Computed values

MgO (magnesium monoxide), B-vacancy pair (B(Mg)–V(O)), charge +2, spin 1/2, about Cs symmetry, nucleus: Mg with 5 O at 2.03 to 2.10 Å, with the most spin by r²SCAN on HSE06 geometries (remark: the isotropic part lacks core polarization) → A_iso(²⁵Mg) -17.5 MHz, anisotropic ²⁵Mg hyperfine coupling constant b (A∥ = a + 2b) -2.01 MHz